SiGe (F-43m) with Mg on 1.56% of the Ge sites (3.7×10²⁰ cm⁻³), ordered alloy, periodic array of neutral dopants, at the undoped r2SCAN lattice, no spin-orbit coupling
functional: LAK on r2SCAN geometries
remark: not checked against measurements; its carriers are neither clearly free nor bound
shift of the conduction band edge on doping (aligned at the host's cores): 0.034 eV
spectral weight kept by the conduction band edge: 98 %
share of the conduction band edge on Mg: 0.2 %
spin splitting of the conduction band edge (minority minus majority): 0.009 eV

InP (space group F-43m) doped with Sn to 1.2×10²¹ cm⁻³ (6.25% substitution of P), periodic impurity array (q = 0), undoped r2SCAN+rVV10 latt. params., w/o SOC
functional: r²SCAN
remark: not checked against measurements; its carriers are neither clearly free nor bound
shift of the conduction band edge on doping (aligned at the host's cores): 0.147 eV
spectral weight kept by the conduction band edge: 90 %
share of the conduction band edge on Sn: 1.4 %